At the DFT-PBE level, MoBeZn in Imma shows a formation energy from the elements of -0.09 eV atom⁻¹.

At the DFT (r2SCAN) level, HBO2 in Pc shows a formation energy from the elements of -1.95 eV atom⁻¹. Experiment gives HBO2 (phase not stated) a formation enthalpy of -794.25 kJ/mol (298.15 K).

At the r2SCAN+rVV10 level, Ba2ZnCl6 in P-62m shows a formation energy from the elements of -2.38 eV atom⁻¹.

At the DFT (LDA) level, ScAl2 in I41/amd shows a formation energy from the elements of -0.47 eV atom⁻¹. In experiments on ScAl2 (Fd-3m), the formation enthalpy is -141.6 kJ/mol, or -0.4892 eV/atom (reaction calorimetry).

According to DFT (r2SCAN), RbHgF3 in P21/m has a formation energy from the elements of -2.10 eV atom⁻¹.

At the DFT (r2SCAN) level, Ni5SiB2 in I4/mcm shows a formation energy from the elements of -0.36 eV atom⁻¹.

According to r2SCAN+rVV10, KGeBr3 in Pna21 has a formation energy from the elements of -1.16 eV atom⁻¹.

At the DFT (r2SCAN) level, RaGeTeO6 in P312 shows a formation energy from the elements of -1.93 eV atom⁻¹.

According to DFT-PBEsol, InTi4N3 in P63/mmc has a formation energy from the elements of -1.58 eV atom⁻¹.

At the DFT (r2SCAN) level, Zn3AlPS3 in R3m shows a formation energy from the elements of -0.91 eV atom⁻¹.

At the DFT (r2SCAN) level, ZrZnAl2 in P42/mmc shows a formation energy from the elements of -0.52 eV atom⁻¹.

At the r2SCAN+rVV10 level, RbLiO in P21/m shows a formation energy from the elements of -1.55 eV atom⁻¹.

According to DFT (r2SCAN), Ca3BiH4 in P4/mmm has a formation energy from the elements of -0.76 eV atom⁻¹.

According to DFT (r2SCAN), TbTl in P4/mmm has a formation energy from the elements of -0.47 eV atom⁻¹.

At the DFT (r2SCAN) level, Ge3(BO3)N3 in P63/m shows a formation energy from the elements of -1.09 eV atom⁻¹.

At the hybrid DFT (HSE06) level, chalcopyrite AgGaSe2 in I-42d shows a formation energy from the elements of -0.58 eV atom⁻¹. In the lab, AgGaSe2 (I-42d) shows a formation enthalpy of -239.4 kJ/mol (298 K, EMF).

At the r2SCAN+rVV10 level, Li7CBr3 in P6/mmm shows a formation energy from the elements of -0.61 eV atom⁻¹.

At the DFT (r2SCAN) level, La3BN3F3 in P63/m shows a formation energy from the elements of -2.79 eV atom⁻¹.

According to r2SCAN+rVV10, KAgSc2O4 in P-3m1 has a formation energy from the elements of -2.81 eV atom⁻¹.

According to rev-vdW-DF2, PbGeO3 in R-3 has a formation energy from the elements of -1.58 eV atom⁻¹.

According to DFT (r2SCAN), LuSbO4 in I41/a has a formation energy from the elements of -2.54 eV atom⁻¹.

At the DFT-PBEsol level, Ti3HgC in Pm-3m shows a formation energy from the elements of -0.59 eV atom⁻¹.

At the r2SCAN+rVV10 level, Sc2PbC in P63/mmc shows a formation energy from the elements of -0.77 eV atom⁻¹.

At the DFT (r2SCAN) level, K2Hf(BO3)2 in P-3 shows a formation energy from the elements of -2.83 eV atom⁻¹.

According to DFT (r2SCAN), Sr2TiGeN4 in P4mm has a formation energy from the elements of -1.02 eV atom⁻¹.

According to DFT (r2SCAN), CsK3Bi3 in P63/m has a formation energy from the elements of -0.41 eV atom⁻¹.

According to DFT (r2SCAN), NbO2F in Pmma has a formation energy from the elements of -3.06 eV atom⁻¹.

According to DFT (r2SCAN), Cs2U2O7 in C2/m has a formation energy from the elements of -3.03 eV atom⁻¹. Experiment gives Cs2U2O7 (C2/m) a formation enthalpy of -3220 kJ/mol (298.15 K).

According to DFT (r2SCAN), Tl2SrS2 in R-3m has a formation energy from the elements of -1.25 eV atom⁻¹.

At the DFT (r2SCAN) level, CsCu3O2 in P-3m1 shows a formation energy from the elements of -0.82 eV atom⁻¹.

At the r2SCAN+rVV10 level, CaLa3ON3 in I-43m shows a formation energy from the elements of -1.97 eV atom⁻¹.

According to DFT (r2SCAN), PbTiS3 in Pnma has a formation energy from the elements of -1.15 eV atom⁻¹.